VSiP (No. 129) | GAM | elastic stiffness constant C33: 514.5 GPa | elastic stiffness constant C44: 101.2 GPa | ν_VRH: 0.205 | longitudinal wave speed cL in a polycrystal: 8.787 km s⁻¹ | isotropic aggregate VS: 5.349 km s⁻¹ | Debye temperature (elastic): 770.9 K
Hf3Ti3CoSb2 (No. 189) | r2SCAN | elastic stiffness constant C33: 201.3 GPa | elastic stiffness constant C44: 79.59 GPa | ν_VRH: 0.267 | longitudinal wave speed cL in a polycrystal: 4.870 km s⁻¹ | isotropic aggregate VS: 2.744 km s⁻¹ | Debye temperature (elastic): 340.7 K
V7Cu (No. 139) | r2SCAN | elastic stiffness constant C33: 261.9 GPa | elastic stiffness constant C44: 34.21 GPa | ν_VRH: 0.388 | longitudinal wave speed cL in a polycrystal: 6.151 km s⁻¹ | isotropic aggregate VS: 2.633 km s⁻¹ | Debye temperature (elastic): 376.3 K
BaMgPb (P4/nmm) | HISS | elastic stiffness constant C33: 46.98 GPa | elastic stiffness constant C44: 19.75 GPa | ν_VRH: 0.211 | longitudinal wave speed cL in a polycrystal: 3.183 km s⁻¹ | isotropic aggregate VS: 1.926 km s⁻¹ | Debye temperature (elastic): 195.6 K
Al2CS (No. 122) | PBEsol | elastic stiffness constant C33: 169.6 GPa | elastic stiffness constant C44: 94.20 GPa | ν_VRH: 0.260 | longitudinal wave speed cL in a polycrystal: 8.765 km s⁻¹ | isotropic aggregate VS: 4.991 km s⁻¹ | Debye temperature (elastic): 667.0 K
TaW2N3 (No. 155) | r2SCAN | elastic stiffness constant C33: 754.6 GPa | elastic stiffness constant C44: 161.8 GPa | ν_VRH: 0.279 | longitudinal wave speed cL in a polycrystal: 6.429 km s⁻¹ | isotropic aggregate VS: 3.557 km s⁻¹ | Debye temperature (elastic): 541.1 K
Ti2CrAg (No. 123), lattice parameters set to Zr2CrAg values | PBEsol | elastic stiffness constant C33: 42.93 GPa | elastic stiffness constant C44: 11.10 GPa | ν_VRH: 0.312 | longitudinal wave speed cL in a polycrystal: 3.433 km s⁻¹ | isotropic aggregate VS: 1.794 km s⁻¹ | Debye temperature (elastic): 228.1 K
HfPo (No. 194) | PBEsol | elastic stiffness constant C33: 170.8 GPa | elastic stiffness constant C44: 97.18 GPa | ν_VRH: 0.241 | longitudinal wave speed cL in a polycrystal: 3.651 km s⁻¹ | isotropic aggregate VS: 2.132 km s⁻¹ | Debye temperature (elastic): 242.4 K
LaCoGa6 (P4/mmm) | BEEF-vdW | elastic stiffness constant C33: 126.8 GPa | elastic stiffness constant C44: 38.08 GPa | ν_VRH: 0.277 | longitudinal wave speed cL in a polycrystal: 4.357 km s⁻¹ | isotropic aggregate VS: 2.421 km s⁻¹ | Debye temperature (elastic): 302.5 K
Ta4Ag (I4/m) | r2SCAN | elastic stiffness constant C33: 247.6 GPa | elastic stiffness constant C44: 70.95 GPa | ν_VRH: 0.359 | longitudinal wave speed cL in a polycrystal: 4.115 km s⁻¹ | isotropic aggregate VS: 1.932 km s⁻¹ | Debye temperature (elastic): 247.1 K
MgPb3Sn2Se6 (No. 156) | r2SCAN | elastic stiffness constant C33: 84.47 GPa | elastic stiffness constant C44: 41.79 GPa | ν_VRH: 0.273 | longitudinal wave speed cL in a polycrystal: 3.677 km s⁻¹ | isotropic aggregate VS: 2.056 km s⁻¹ | Debye temperature (elastic): 226.4 K
KHF2 (No. 194) | PBEsol (remark: doubtful: two programs disagree under PBEsol) | elastic stiffness constant C33: 47.27 GPa | ν_VRH: 0.391 | isotropic aggregate VS: 1.685 km s⁻¹ | Debye temperature (elastic): 220.6 K
MgBi2O6 (No. 162) | HSE06 | elastic stiffness constant C33: 121.1 GPa | elastic stiffness constant C44: 47.78 GPa | ν_VRH: 0.299 | longitudinal wave speed cL in a polycrystal: 4.770 km s⁻¹ | isotropic aggregate VS: 2.553 km s⁻¹ | Debye temperature (elastic): 362.6 K
TaWS3Se (P3m1) | rVV10 | elastic stiffness constant C33: 60.18 GPa | elastic stiffness constant C44: 9.67 GPa | ν_VRH: 0.270
RbBrF2 (No. 166), lattice parameters set to CsBrF2 values | r2SCAN | elastic stiffness constant C33: 10.64 GPa | elastic stiffness constant C44: 0.56 GPa | ν_VRH: 0.350
Mg2HgZn2Te5 (No. 119) | PBEsol | elastic stiffness constant C33: 57.20 GPa | elastic stiffness constant C44: 20.68 GPa | ν_VRH: 0.335 | longitudinal wave speed cL in a polycrystal: 3.435 km s⁻¹ | isotropic aggregate VS: 1.711 km s⁻¹ | Debye temperature (elastic): 181.3 K